Calculated properties

formula	symmetry	system	theory	result
Hf2ZrTiO8	Pmm2	+3% uniaxial strain along [100], other dimensions held	DFT (PBE)	avg. NN distance r_NN 2.044 Å; smallest first-neighbour distance of hafnium 2.056 Å; largest Hf–ligand distance in the first coordination shell 2.184 Å
NiPSe3	R3	-1.5% biaxial strain in the (0001) plane	r2SCAN+rVV10	net magnetization 0.00 μ_B/atom
LuAlSi2O7	C2/c	on the lattice of LuScSi2O7	r2SCAN meta-GGA	hole effective mass (harmonic mean over directions) 2.352 m₀
orthorhombic Fe2HgP2O8	Fddd	-	PBE+U	maximum atom-resolved spin moment 3.760 Bohr magnetons